{"formula": "AuAl", "sg": "P4/nmm", "case": "(110) surface, 10.0 Å film", "xc": "HSE06", "work function [eV]": 4.53}